First-principles data

low-density a-InGaZnO₄ (ρ = 5.53 g/cm³), In atom (neighbours O at 2.06, 2.10, 2.10, 2.14, 2.20 and 2.56 Å; nearest metal Ga at 3.10 Å; 2.64 Å from the defect) at interstitial H (charge +1; as a hydroxyl; nearest metals In at 2.6 Å, In at 2.6 Å, Ga at 2.8 Å, Zn at 3.1 Å and In at 3.1 Å) | LAK ΔSCF on r2SCAN geometries (remark: not checked against measurements; a learned potential made the glass; includes a lasting rearrangement of the glass; without the cell's charged background, about 0.2 eV higher per unit of positive charge) | In 3d chemical shift in binding energy, referenced to the average of all In sites in the defect-free film -0.30 eV
In-Ga-O in the amorphous phase (In:Ga at. ratio 1:2), O atom (bonded to 2 In and 2 Ga; 3.51 Å from the defect) at interstitial H (charge -1; as a hydroxyl; nearest metals In at 2.4 Å, In at 2.7 Å, In at 2.7 Å, In at 2.8 Å and In at 3.0 Å) | HSE06 on r2SCAN geometries (remark: such values missed their lab check; a learned potential made the glass; it may ionize in a larger cell; metals trap two of the electrons, and in HSE06 such forms are almost never as stable as charge +1; includes a lasting rearrangement of the glass) | C_Q (e²qQ/h) of ¹⁷O 1.69 MHz
rs-AlN with 12.5 cation% Zn and 4.17 cation% Mo, zero pressure, one Al₄₀Zn₆Mo₂N₄₈ SQS | DFT (LDA) (remark: the same calculation in r2SCAN+rVV10 missed its lab check) | E − E_wz 210.4 meV per formula unit
model SiOCH: methylated a-SiO₂, 2.8 Si-CH₃ nm⁻², 1.4 OH nm⁻², reaction [C5H9O2]* + Ru(tmm)(CO)3 → [C5H9O2]Ru(tmm)(CO)2* + CO (Ru(tmm)(CO)3 = tricarbonyl(trimethylenemethane)ruthenium) at a full inhibitor layer of pivalic acid (bound by tBuCOOH + OH* → C5H9O2* + H2O; 0.7 per nm²), 1.45 nm² supercell | ωB97M-V//r2SCAN+rVV10 (remark: not checked against measurements; one patch of a glass that a learned potential made; the slab may have a lower form) | reaction energy before product desorption, relative to the separated reactants 1.09 eV | reaction energy including product desorption, relative to the separated reactants 1.10 eV
elementary step SiOH* + * → OH* + Si* on Ru(0001) | harmonic transition-state theory on optB88-vdW//rev-vdW-DF2 (remark: the same calculation in rev-vdW-DF2 missed its lab check on barriers) | decadic logarithm of the forward rate coefficient in s⁻¹ at 200 °C -2.6 | decadic logarithm of the forward rate coefficient in s⁻¹ at 300 °C -0.1 | decadic logarithm of the forward rate coefficient in s⁻¹ at 400 °C 1.7 | log10 of the backward rate constant in site⁻¹ s⁻¹ at 300 °C and unit coverages 8.0
reaction Ru(C₂H₄)(CO)₄(g) + e⁻ → Ru(C₂H₄)(CO)₃⁻(g) + CO⁺(g) + e⁻ | PBE0-D3(BJ)//ωB97X-D3(BJ) (remark: not checked against measurements) | thermodynamic threshold (T = 0 K) 13.81 eV
wurtzite GaN (P63mc), O on N's site next to interstitial H, charge 0, Cs symmetry | RPBE at r2SCAN's lattice | average H–Ga bond length over 2 bonds to the defect H 1.721 angstrom | average O–Ga bond length over 2 bonds to the defect O 1.940 angstrom
a-Si₃N₄ with an areal density of 4.3 per nm² for NH₂ and 4.3 per nm² for NH, full inhibitor layer of acetylacetone (enol) (bound by Hacac + NH2* → C5H7O2* + NH3), supercell area 1.16 nm², surface density 3.4 molecules per nm² | rev-vdW-DF2//r2SCAN+rVV10 (remark: r2SCAN+rVV10 missed its lab check on layers' densities and losses; one patch of a glass that a learned potential made; the slab has a lower form; this layer may not form) | reaction energy per molecule, averaged over the layer -0.21 eV | reaction energy for re-adsorption of the most weakly bound molecule 0.03 eV
loss of one H atom from adsorbed CH₃OH to the Mo(110) surface, leaving CH₂OH* and H*, at a bromine precoverage of 6.2 atoms per nm², surface cell area 1.12 nm² | optB88-vdW//rev-vdW-DF2 (remark: not checked against measurements) | reaction energy relative to isolated adsorbed species, without coadsorbate interactions 0.11 eV
gaseous YO, name: yttrium monoxide | ωB97M-V//ωB97X-D3(BJ) (remark: not checked against measurements) | vertical IE 6.05 eV | AIE 5.99 eV | EA (vertical) 1.28 eV | EA (adiabatic) 1.32 eV | vertical photodetachment energy of the anion 1.35 eV
bare (110) face of tungsten, bis(ethylbenzene)molybdenum adsorbed on a full inhibitor layer of acetylacetone (enol) (bound by Hacac → C5H7O2* + ½ H2; 2.7 per nm²), 1.48 nm² supercell | optB88-vdW//r2SCAN+rVV10 (remark: not checked against measurements) | non-dissociative adsorption energy (negative if bound) -0.94 eV
amorphous Al₂O₃ with F (rearranged, 7.2 HF adsorbed per nm²), 1.11 nm² surface cell | r2SCAN+rVV10 (remark: a rebuilt layer, which a real surface needn't reach; from a provisional projection; one patch of a glass that a learned potential made) | bond-averaged F-Al ICOHP for added F atoms with Al coordination number 1 -6.88 eV | ICOBI bond index of the F–Al bonds, averaged over added F with Al coordination number 1 0.53
Si₃₀C₁₀O₅₅H₃₀ supercell representing OSG (SiCOH) with 1 terminal methyl per 3 Si, one Ne atom, bottleneck geometry for a single cell: centre to nearest atom of the empty glass 2.05 Å, shortest guest–glass separation Ne···H 2.22 Å | PBE0-D3(BJ) on r2SCAN+rVV10 geometries (remark: not checked against measurements; the glass is a bond-switching model) | overall permeation barrier along the optimal minimum-energy path (MEP) through the glass, referenced to the isolated gas species 0.02 eV | percolation barrier for diffusion through the glass, measured from the deepest site 0.08 eV
zinc-blende CdTe, Zn replacing Cd, electrically neutral | r2SCAN + T-matrix and Boltzmann transport (remark: this method missed its lab check; a lower structure may have been missed; this charge state may not be the stable one) | lattice thermal conductivity at 300 K for a defect concentration of 1 × 10¹⁷ cm⁻³ 6.11 W/mK | lattice component of the thermal conductivity at 300 K with 1 × 10¹⁸ defects per cm³ 6.11 W/mK | 300 K lattice thermal conductivity at a defect density of 1E19 cm-3 6.05 W/mK | κ_ph (T = 300 K, N_def = 1 × 10²⁰ cm⁻³) 5.58 W/mK | phononic thermal conductivity at 300 K with 1 × 10²¹ defects per cubic centimetre 3.89 W/mK
AlN:P (wurtzite, 8.33% of anion sites substituted), σ = 0, Al₄₈P₄N₄₄ supercell | DFT (r2SCAN) (remark: the same calculation in r2SCAN+rVV10 missed its lab check) | thickness-mode electromechanical coupling coefficient kt² 6.2 %
Ga-Zn-O in the amorphous phase (Ga:Zn at. ratio 1:2), Zn atom (neighbours O at 1.94, 1.96 and 1.97 Å; nearest metal Zn at 2.67 Å; 1.73 Å from the defect) at an O vacancy (charge +1; the missing O was bonded to 4 Zn; nearest metals Zn at 1.7 Å, Zn at 1.7 Å, Zn at 2.2 Å, Zn at 3.2 Å and Zn at 3.3 Å) | HSE06 on r2SCAN geometries (remark: a learned potential made the glass; the structure isn't a minimum in HSE06; this form is never the stable one in HSE06) | integrated s spin density within the atom's PAW sphere 0.059 electrons | p spin population ρ_p inside the atom's PAW sphere 0.062 electrons | d contribution to the atomic spin moment inside the PAW sphere 0.010 electrons